First-principles data

Within PBE0-D3(BJ)//ωB97X-D3(BJ), gas-phase RuCl2⁺ production via e⁻ + RuCl2(NH2) → RuCl2⁺ + NH2 + 2e⁻ (remark: not checked against measurements) is found to have a 0 K thermochemical threshold energy of 11.83 eV. the reaction SbCl3(NH3)(g) + e⁻ → SbCl2(NH3)⁺(g) + Cl⁻(g) + e⁻ was studied in PBE0-D3(BJ)//ωB97X-D3(BJ) (remark: not checked against measurements), where its 0 K thermochemical threshold energy equals 6.43 eV. the ionizing electron collision that splits a free ZnS molecule to give S + Zn⁺ + 2e was studied in PBE0-D3(BJ)//ωB97X-D3(BJ) (remark: not checked against measurements), where its 0 K thermochemical threshold energy equals 10.70 eV. the reaction Sc(NCO)3(g) + e⁻ → Sc(NCO)2(g) + NCO⁻(g) was studied in r2SCAN-D4//ωB97X-D3(BJ) (remark: not checked against measurements), where its 0 K thermochemical threshold energy equals 1.85 eV.